First-principles data

Calculations on Co₄PdPt₂Mn₂ in C2/m with GGA-PBEsol yield an avg. distance from Pd to its 12 NNs of 2.622 angstrom and an avg. distance from Pt to its 12 NNs of 2.644 angstrom. Calculations on Mn₂Fe₄CoNi₄Pd in Pmm2 with GGA-PBEsol yield an avg. distance from Pd to its 12 NNs of 2.603 angstrom. With r²SCAN, we obtain for Fe5Co3Pd2 in C2/m an avg. distance from Pd to its 12 NNs of 2.651 angstrom. With r²SCAN, we obtain for PdPtCuAl in Fmmm an avg. distance from Pd to its 12 NNs of 2.702 angstrom. With r²SCAN, we obtain for Ni₈PdAuSn₂ in P-1 an avg. distance from Pd to its 12 NNs of 2.624 angstrom. With GGA-PBEsol, we obtain for Fe₄Co₆Ni₅Pd in P1 an avg. distance from Pd to its 12 NNs of 2.512 angstrom. Calculations on WPd₅Pt₃ in Imm2 with r²SCAN yield an avg. distance from Pd to its 12 NNs of 2.780 angstrom. With r²SCAN, we obtain for Fe5CoPd3Pt in Pmm2 an avg. distance from Pd to its 12 NNs of 2.682 angstrom.